| Compound | Symmetry | Case | Functional | Average outward movement of the atoms coordinating the defect site [Å] | Maximum atomic displacement in the host lattice [Å] |
|---|---|---|---|---|---|
| tetragonal ordered ZnS$_{0.5}$Se$_{0.5}$ | P$\bar{4}$m2, #115 | neutral point defect V$_{Zn}$, supercell of 32 atoms | DFT (PBEsol) | -0.120 | 0.205 |
| BAl5N6 | R3 | neutral Al vacancy (site 2 of 3), 48-atom cell | DFT (PBE) | 0.125 | 0.233 |
| AlGa2P3 | I-4m2 | neutral Al vacancy, 30-atom cell | DFT (PBEsol) | -0.204 | 0.208 |
| tetragonal TaTeF$_2$ | P4/mmm, #123 | neutral point defect V$_{Ta}$, supercell of 32 atoms | DFT (PBEsol) | 0.132 | 0.548 |
| orthorhombic WMo$_2$Si$_6$ | C222, #21 | neutral point defect W$_{Mo}$, supercell of 36 atoms | DFT (PBEsol) | 0.004 | 0.008 |
| GdSb | Fm-3m | neutral Sb vacancy, 32-atom cell | DFT (PBEsol) | 0.076 | 0.076 |
| rhombohedral TiSn$_3$S$_8$ | R$\bar{3}$m, #166 | neutral point defect V$_{Sn}$, supercell of 24 atoms | DFT (PBEsol) | -0.169 | 0.875 |
| rhombohedral ordered Hf$_{0.25}$Zr$_{0.5}$Ti$_{0.25}$N | R3m, #160 | neutral point defect V$_{Zr}$ (site 2 of 2), supercell of 32 atoms | DFT (PBEsol) | 0.068 | 0.085 |
| rhombohedral ordered In$_{0.5}$Ga$_{0.5}$AlO$_3$ | R3, #146 | neutral point defect V$_{In}$, supercell of 40 atoms | DFT (PBEsol) | 0.105 | 0.211 |
| orthorhombic ordered Ga$_{0.5}$Al$_{0.5}$P$_{0.5}$Sb$_{0.5}$ | Pmm2, #25 | neutral point defect P$_{Ga}$, supercell of 32 atoms | DFT (PBEsol) | 0.007 | 0.212 |
| trigonal ordered MoSe$_{0.5}$Te$_{1.5}$ | P3m1, #156 | neutral point defect V$_{Te}$ (site 2 of 3), supercell of 24 atoms | rVV10 | -0.049 | 0.064 |
| monoclinic Ga$_3$Al$_4$As$_7$ | Cm, #8 | neutral point defect V$_{As}$ (site 1 of 7), supercell of 42 atoms | DFT (PBE) | -0.263 | 0.367 |
| orthorhombic VOCl (vanadium(III) oxide chloride) | Pmmn, #59 | neutral point defect v$_{V}$, 24-atom simulation cell, +1.5% equibiaxial strain parallel to (001) | rVV10 | 0.165 | 0.242 |
| monoclinic InGa$_3$Al$_2$N$_6$ | Cm, #8 | neutral point defect V$_{Al}$ (site 1 of 2), supercell of 36 atoms | DFT (PBE) | 0.243 | 0.309 |
| zincblende aluminium phosphide | F$\bar{4}$3m, #216 | neutral point defect P$_{Al}$, supercell of 32 atoms | DFT (LDA) | 0.021 | 0.021 |
| MoSi2-type Hf$_2$Cu | - | neutral point defect V$_{Cu}$, supercell of 27 atoms | DFT (LDA) | 0.010 | 0.105 |